Computed values

cubic BN (F-43m), nickel at the boron position (Ni_B), charge -1, spin 1, about Cs symmetry by HSE06 -> integrated spin density summed over all B sites 0.04 electrons, integrated spin density summed over all N sites 0.41 electrons, integrated spin density summed over all Ni sites 1.54 electrons